Simulation summary

ZrGeSiN4 (I212121) by PBEsol -> mean atomic volume 11.1 Å^3/atom
HfPtSe4 (P2/m) by PBE+D3(BJ) (remark: without LO-TO splitting) -> highest Γ-point phonon frequency 224 cm-1